PBEsol on r2SCAN+rVV10 geometries run on Mo/o-Hf0.5Zr0.5O2/Mo stack in short circuit ((001)-oriented Pca2_1 film, (110)-oriented metal), 8-cation-plane ordered alloy film, Mo (bcc) strained to match, abrupt contacts, down-polarized single-domain state, P vs. cubic fluorite, top contact with 1/6 added O per terminal cation (remark: not checked against measurements) finished: Ez in the film (+z along the out-of-plane polarization) = 1.2 MV/cm
HSE06 on r2SCAN geometries run on a-In–Ga–Zn–O with cation ratio In:Ga:Zn = 3:2:1, Ga atom (bonded to 4 O; to 6 O without the defect; 2.49 Å from the defect) at an O vacancy (charge +2; the missing O was bonded to 1 In, 2 Ga and 1 Zn; nearest metals Zn at 2.4 Å, Ga at 2.5 Å, In at 2.8 Å, Ga at 2.9 Å and Ga at 3.5 Å) (remark: such values missed their lab check; a learned potential made the glass) finished: gallium-71 quadrupolar coupling C_Q = -14.1 MHz